{"formula": "tetragonal adamantane (C10H16)", "xc": "r2SCAN+rVV10", "gap slope with pressure [meV/GPa]": 133, "theoretical gap slope with log volume [eV]": -1.58, "theoretical least direct gap slope with log volume [eV]": -1.58, "hydrostatic bulk modulus [GPa]": 11.9}
{"formula": "Br6Rb2W", "sg": "C2/m", "xc": "r2SCAN+U+rVV10", "gap slope with pressure [meV/GPa]": -70.2, "theoretical gap slope with log volume [eV]": 1.25, "theoretical least direct gap slope with log volume [eV]": 0.84, "log moment slope with log volume": 0.07, "hydrostatic bulk modulus [GPa]": 17.8}
{"formula": "MnSnSr", "sg": "P4/nmm", "xc": "DFT (r2SCAN)", "gap slope with pressure [meV/GPa]": -25.3, "theoretical gap slope with log volume [eV]": 1.07, "theoretical least direct gap slope with log volume [eV]": 1.01, "log moment slope with log volume": 0.21, "hydrostatic bulk modulus [GPa]": 42.3}
{"formula": "weberite-type Ag2CoF7Ga", "xc": "r2SCAN+U", "gap slope with pressure [meV/GPa]": -0.8, "theoretical gap slope with log volume [eV]": 0.06, "theoretical least direct gap slope with log volume [eV]": 0.06, "log moment slope with log volume": 0.00, "hydrostatic bulk modulus [GPa]": 82.6}
{"formula": "C6H4KN3O3S", "sg": "P212121", "xc": "r2SCAN+rVV10", "gap slope with pressure [meV/GPa]": -11.4, "theoretical gap slope with log volume [eV]": 0.24, "theoretical least direct gap slope with log volume [eV]": 0.13, "hydrostatic bulk modulus [GPa]": 20.8}
{"formula": "CaCN2 (calcium cyanamide)", "sg": "R-3m", "xc": "DFT (r2SCAN)", "gap slope with pressure [meV/GPa]": 44.3, "theoretical gap slope with log volume [eV]": -3.11, "hydrostatic bulk modulus [GPa]": 70.2}
{"formula": "Rb2NiAuO4", "sg": "Cm", "xc": "r2SCAN+U", "gap slope with pressure [meV/GPa]": -16.3, "theoretical gap slope with log volume [eV]": 0.38, "theoretical least direct gap slope with log volume [eV]": 0.32, "log moment slope with log volume": 0.11, "hydrostatic bulk modulus [GPa]": 23.3}
{"formula": "B-type promethium oxide", "xc": "DFT (r2SCAN)", "remark": "4f levels left out", "gap slope with pressure [meV/GPa]": 17.9, "theoretical gap slope with log volume [eV]": -2.38, "hydrostatic bulk modulus [GPa]": 133}